DFT results

| Formula | Space group | System | Theory | Remark | Density of states N(E) averaged over approximately EF ± 0.4 eV [states/eV per atom] |
|---|---|---|---|---|---|
| TiNbMo2 | F-43m | neutral Nb-on-Ti antisite, 32-atom cell | DFT (PBEsol) | - | 1.029 |
| NaBi2 | Fd-3m | - | DFT (PBEsol) | doubtful | 0.565 |